Computed values

[r²SCAN] Hf5Ge3 in P63/mcm, No. 193, Pb_Hf (8-fold site), 1 in 20: density of states N(E) averaged over approximately EF ± 0.4 eV = 0.491 states/eV per atom
[r²SCAN+rVV10] W4ReMo3Sn4 in Amm2, No. 38: density of states N(E) averaged over approximately EF ± 0.4 eV = 0.392 states/eV per atom, WMoSn–WReSn mixing energy (I4/mmm endmembers as reference) = -8.468 meV per atom
[HSE06] Co2Ni in I41/amd, No. 141: density of states N(E) averaged over approximately EF ± 0.4 eV = 0.393 states/eV per atom, DOS spin polarization near EF = -44.68 %, largest on-site spin moment = 2.103 Bohr magnetons
[LDA] LaPd in P21/m, No. 11: density of states N(E) averaged over approximately EF ± 0.4 eV = 0.753 states/eV per atom
[HSE06] SrCu7O12 in Im-3, No. 204: density of states N(E) averaged over approximately EF ± 0.4 eV = 0.211 states/eV per atom
[rVV10] 1T-VSe2 in P-3m1, S substituting for Se, 1 in 18: density of states N(E) averaged over approximately EF ± 0.4 eV = 0.699 states/eV per atom, DOS spin polarization near EF = 25.60 %, net spin magnetic moment per cell = 6.847 Bohr magnetons, largest on-site spin moment = 0.840 Bohr magnetons
[r²SCAN+rVV10] Co2Al5 in P63/mmc, Mo substituting for Al (next to 6 Al and 6 Co), 1 in 20: density of states N(E) averaged over approximately EF ± 0.4 eV = 0.339 states/eV per atom
[mBEEF] Ag2In6Sn in Cm, No. 8, Sn_In^{0} (site 6 of 6), 27-atom cell: density of states N(E) averaged over approximately EF ± 0.4 eV = 0.399 states/eV per atom
[HSE06] InAl5N4P2 in Cm, No. 8: density of states N(E) averaged over approximately EF ± 0.4 eV = 0.027 states/eV per atom
[r²SCAN] Hf2ZrNbS8 in Pm, No. 6, S_i^{0}, 24-atom cell: density of states N(E) averaged over approximately EF ± 0.4 eV = 0.142 states/eV per atom
[r²SCAN] Mg2Ga in P31c, No. 159: density of states N(E) averaged over approximately EF ± 0.4 eV = 0.307 states/eV per atom
[LDA] La3InO3 in C2/m, No. 12, Vac_O^{0} (site 2 of 3), 28-atom cell (remark: doubtful): density of states N(E) averaged over approximately EF ± 0.4 eV = 0.302 states/eV per atom
[r²SCAN] La5YAs6 in C2/m, No. 12, Y_i^{0}, 36-atom cell: density of states N(E) averaged over approximately EF ± 0.4 eV = 0.238 states/eV per atom
[r²SCAN] Co2AuSn in Pmmm, No. 47, Ga_Co (site 1 of 2), under +1% of biaxial strain in the (100) plane ({110} on the underlying tetragonal axes), 1 in 16 (remark: doubtful: the cell isn't fully relaxed): density of states N(E) averaged over approximately EF ± 0.4 eV = 0.625 states/eV per atom, DOS spin polarization near EF = -47.07 %, net spin magnetic moment per cell = 22.28 Bohr magnetons, largest on-site spin moment = 1.748 Bohr magnetons
[r²SCAN] HfZnGa2 in P4/mmm, neutral Ga vacancy, 32-atom cell: density of states N(E) averaged over approximately EF ± 0.4 eV = 0.248 states/eV per atom
[r²SCAN] TaNi in P4/mmm, No. 123, Ta_Ni^{0}, 32-atom cell: density of states N(E) averaged over approximately EF ± 0.4 eV = 0.898 states/eV per atom
[PBEsol] Sc8C3NS3 in R-3m, No. 166, C_S^{0}, 30-atom cell (remark: doubtful: the average over energy may be far from the value at the Fermi level itself, and can even change the other way): density of states N(E) averaged over approximately EF ± 0.4 eV = 0.297 states/eV per atom
[HSE06] Zr2RuZn3 in R-3m, No. 166: density of states N(E) averaged over approximately EF ± 0.4 eV = 0.692 states/eV per atom
[PBEsol] WAs2 in C2/m, Br substituting for As (6-fold site), 12.5% Br: density of states N(E) averaged over approximately EF ± 0.4 eV = 0.461 states/eV per atom
[GFN1-xTB (tight binding)] Ge6SiC in P1: density of states N(E) averaged over approximately EF ± 0.4 eV = 0.091 states/eV per atom
[HISS] Sc3RuGa2Al3 in P31m, neutral Ru interstitial, 27-atom cell: density of states N(E) averaged over approximately EF ± 0.4 eV = 0.319 states/eV per atom
[r²SCAN] RhPd4 in R-3m, No. 166, N_i^{0}, 35-atom cell: density of states N(E) averaged over approximately EF ± 0.4 eV = 1.561 states/eV per atom
[HSE06] La2Rh4AuAs3 in P-4m2 (remark: doubtful: the average over energy may be far from the value at the Fermi level itself, and can even change the other way): density of states N(E) averaged over approximately EF ± 0.4 eV = 0.387 states/eV per atom
[MGGAC] SrMg6Au4 in P-6m2, No. 187, Vac_Mg^{0} (11-fold site), 33-atom cell: density of states N(E) averaged over approximately EF ± 0.4 eV = 0.406 states/eV per atom
[HSE06] V3GaC2 in P63/mmc, neutral Ga vacancy, 48-atom cell: density of states N(E) averaged over approximately EF ± 0.4 eV = 0.395 states/eV per atom
[MS0] Ti3Zn2N in P4132, neutral H interstitial, 24-atom cell: density of states N(E) averaged over approximately EF ± 0.4 eV = 0.808 states/eV per atom
[PBEsol] Ba2AuSe in Cmcm, No. 63, Cl_Se, 1 in 8: density of states N(E) averaged over approximately EF ± 0.4 eV = 0.602 states/eV per atom
[r²SCAN] Sc3HfC2Sb2 in P3m1, No. 156, Lu_Sc (site 2 of 3), 1 in 12: density of states N(E) averaged over approximately EF ± 0.4 eV = 0.429 states/eV per atom
[r²SCAN] Mg2ZnGa9 in P4/mmm, No. 123: density of states N(E) averaged over approximately EF ± 0.4 eV = 0.330 states/eV per atom
[vdW-DF] HfZrMoN3 in P63mc: density of states N(E) averaged over approximately EF ± 0.4 eV = 0.476 states/eV per atom
[HSE12s] B2 ruthenium aluminide, Mo_Ru, 1 in 16: density of states N(E) averaged over approximately EF ± 0.4 eV = 0.383 states/eV per atom
[TASK] SrYGa in P4/nmm, No. 129, Vac_Y^{0}, 24-atom cell: density of states N(E) averaged over approximately EF ± 0.4 eV = 0.728 states/eV per atom